DFT results

Task: estimate the r2SCAN+U result for CePuCl6 in P-6.
Answer: hole mass (along c) 15 m_e

Q: What does r2SCAN give for Ag2Zn(CO3)2 in C2/m?
A: The hole mass (along b) is 1.2 m_e, the hole mass (at 6° from a) is 2.6 m_e and the hole mass (at 6° from the normal to the ab plane) is 21 m_e.

Q: What does r2SCAN+U give for orthorhombic BiMoO4 in Pnc2, No. 30?
A: The hole mass (along a) is 2.3 m_e, the hole mass (along b) is 3.2 m_e and the hole mass (along c) is 3.6 m_e.

Q: What does r2SCAN give for triclinic Ag4Mo5O17 in P-1, No. 2?
A: The hole mass (at 14° from a) is 1.4 m_e, the hole mass (at 14° from b) is 3.6 m_e and the hole mass (at 16° from the normal to the ab plane) is 20 m_e.

Task: estimate the r2SCAN result for LiIO3 in P63.
Answer: hole mass (in the ab plane) 5.7 m_e and hole mass (along c) 7.0 m_e

Task: estimate the r2SCAN result for tetragonal ordered CuI0.25Br0.5Cl0.25 in I-42m, No. 121.
Answer: hole mass (in the ab plane) 1.4 m_e and hole mass (along c) 1.4 m_e

Task: estimate the r2SCAN+rVV10 result for tetragonal Rb4AgCl6 in P4/mnc, No. 128.
Answer: hole mass (in the ab plane) 29 m_e and hole mass (along c) 1.4 m_e

Task: estimate the r2SCAN result for rhombohedral GaRuF6 in R-3, No. 148.
Answer: hole mass (in the ab plane) 14 m_e and hole mass (along c) 43 m_e

Task: estimate the r2SCAN result for orthorhombic YNbRh2Sb2 in Pmn21, No. 31.
Answer: hole mass (along a) 0.41 m_e and hole mass (along c) 0.71 m_e

Task: estimate the r2SCAN+U result for Mn2Ta2O7 in C2/m.
Answer: hole mass (along b) 5.3 m_e and hole mass (along a) 11 m_e

Task: estimate the r2SCAN result for orthorhombic MoCr2Si6 in C222, No. 21.
Answer: hole mass (along c) 0.67 m_e, hole mass (along a) 0.93 m_e and hole mass (along b) 1.1 m_e

Q: What does r2SCAN+rVV10 give for monoclinic C13H15CuN3O5 in Pc, No. 7?
A: The hole mass (at 22° from the normal to the bc plane) is 29 m_e.

Task: estimate the r2SCAN result for trigonal CaMgZnF6 in P-31c, No. 163.
Answer: hole mass (in the ab plane) 17 m_e and hole mass (along c) 35 m_e

Q: What does r2SCAN give for orthorhombic Dy3NSe3 in Pnma, No. 62?
A: The hole mass (along c) is 0.59 m_e, the hole mass (along a) is 1.1 m_e and the hole mass (along b) is 1.6 m_e.

Q: What does r2SCAN+rVV10 give for monoclinic HgGa2Cl8 in C2/m, No. 12?
A: The hole mass (along b) is 7.8 m_e, the hole mass (at 3° from [10−1]) is 8.1 m_e and the hole mass (at 21° from the normal to the ab plane) is 15 m_e.

Task: estimate the r2SCAN result for trigonal Cs2LiRuH6 in P-3m1, No. 164.
Answer: hole mass (in the ab plane) 18 m_e and hole mass (along c) 13 m_e

Task: estimate the r2SCAN+rVV10 result for triclinic C9H7ClN2 in P-1, No. 2.
Answer: hole mass (at 13° from a) 2.2 m_e, hole mass (at 14° from the normal to the ab plane) 4.3 m_e and hole mass (at 22° from the normal to the ac plane) 15 m_e

Q: What does r2SCAN+U+rVV10 give for monoclinic RbCuCoCl4 in P21/m, No. 11?
A: The hole mass (along b) is 3.2 m_e and the hole mass (at 2° from a) is 42 m_e.

Q: What does r2SCAN give for orthorhombic Ca3SeS2 in Immm, No. 71?
A: The hole mass (along a) is 0.48 m_e, the hole mass (along c) is 0.93 m_e and the hole mass (along b) is 1.2 m_e.

Task: estimate the r2SCAN result for rhombohedral K2Sm2IrO7 in R-3c, No. 167.
Answer: hole mass (in the ab plane) 9.0 m_e and hole mass (along c) 17 m_e

Task: estimate the r2SCAN+U+rVV10 result for CsAgMnBr4 in P21/m.
Answer: hole mass (along b) 0.56 m_e

Q: What does r2SCAN+rVV10 give for La2SnCl2 in P-3m1?
A: The hole mass (in the ab plane) is 0.74 m_e and the hole mass (along c) is 4.7 m_e.

Q: What does r2SCAN give for orthorhombic MgSe2O5 in Pbcn, No. 60?
A: The hole mass (along c) is 0.61 m_e, the hole mass (along b) is 2.5 m_e and the hole mass (along a) is 4.2 m_e.

Task: estimate the r2SCAN result for Gd2(BO3)F3 in P21/c.
Answer: hole mass (along c) 3.5 m_e and hole mass (along b) 10 m_e

Task: estimate the r2SCAN result for trigonal YF3 in P-3c1, No. 165.
Answer: hole mass (in the ab plane) 6.2 m_e and hole mass (along c) 2.5 m_e

Q: What does r2SCAN+rVV10 give for orthorhombic MgZn2Cl6 in Ibam, No. 72?
A: The hole mass (along a) is 3.3 m_e, the hole mass (along c) is 4.6 m_e and the hole mass (along b) is 7.6 m_e.

Task: estimate the r2SCAN+U result for monoclinic Rb3UCl7 in Cm, No. 8.
Answer: hole mass (at 2° from the normal to the ab plane) 26 m_e and hole mass (along b) 50 m_e

Q: What does r2SCAN+rVV10 give for GeN2Br2 in C2/m?
A: The hole mass (along a) is 1.2 m_e and the hole mass (along b) is 1.3 m_e.

Q: What does r2SCAN give for monoclinic Ca2GeP2 in P21/c, No. 14?
A: The hole mass (at 8° from the normal to the ab plane) is 0.88 m_e, the hole mass (along b) is 2.2 m_e and the hole mass (at 8° from a) is 2.3 m_e.

Task: estimate the r2SCAN+rVV10 result for triclinic C10H2F4O2S in P-1, No. 2.
Answer: hole mass (at 11° from c) 4.0 m_e, hole mass (at 23° from the normal to the ac plane) 7.1 m_e and hole mass (at 4° from the normal to the bc plane) 33 m_e

Q: What does r2SCAN+rVV10 give for tetragonal TaCl4F in I-4, No. 82?
A: The hole mass (in the ab plane) is 31 m_e and the hole mass (along c) is 37 m_e.

Q: What does r2SCAN+rVV10 give for monoclinic C6H6N2OS2 in P21, No. 4?
A: The hole mass (along b) is 5.0 m_e, the hole mass (along c) is 7.4 m_e and the hole mass (normal to the bc plane) is 46 m_e.